Computed values

Within DFT (PBEsol), ordered NaO3I0.75Br0.25 (R3) (remark: doubtful) is found to have a mean electron effective mass of 2.32 electron masses.

Within vdW-DF, a two-dimensional crystal of MnZnCl4 (C2/m) (2L) (remark: doubtful) is found to have a mean electron effective mass of 1.75 electron masses.

Within rev-vdW-DF2, a two-dimensional crystal of MnP2SnS6 (C2) (2L) (remark: doubtful) is found to have a mean electron effective mass of 2.54 electron masses.

Cs3KAg2SbBi (Pm) was studied in DFT-LDA, where its mean electron effective mass equals 0.20 electron masses.

ordered SnS0.5Se1.5 (P2_1/m) was studied in LAK, where its mean electron effective mass equals 0.37 electron masses.

Cd2AlCr3S8 (R-3m) was studied in DFT (PBE), where its mean electron effective mass equals 0.32 electron masses.

Within DFT (PBEsol), ordered In0.25Ga0.75P0.75Sb0.125As0.125 (P1) is found to have a mean electron effective mass of 0.07 electron masses.

SnPtS4 (Imma) was studied in DFT-LDA, where its mean electron effective mass equals 0.42 electron masses.

Within DFT-LDA, ordered W0.5Mo0.5O2 (Cm) (remark: doubtful) is found to have a mean electron effective mass of 0.64 electron masses.

Within DFT (PBEsol), Na2BiNbO6 (Fm-3m) is found to have a mean electron effective mass of 0.27 electron masses.

Within vdW-DF-cx, a two-dimensional crystal of TlAlBr4 (C2/m) (2L) is found to have a mean electron effective mass of 0.58 electron masses.

Within DFT (PBEsol), Be2ZnF6 (C222) is found to have a mean electron effective mass of 0.79 electron masses.

Within r2SCAN meta-GGA, ordered MgZnSi0.5Ge0.5S4 (C2/m) (remark: doubtful: the gap is so narrow that the bands may be inverted) is found to have a mean electron effective mass of 0.43 electron masses.

InAlO3 (R3c) was studied in DFT (PBEsol), where its mean electron effective mass equals 0.28 electron masses.

Within DFT (PBE), gamma-bismuth tin oxide is found to have a mean electron effective mass of 0.39 electron masses.

Within DFT-LDA, ScInSiGeO7 (P1) is found to have a mean electron effective mass of 0.43 electron masses.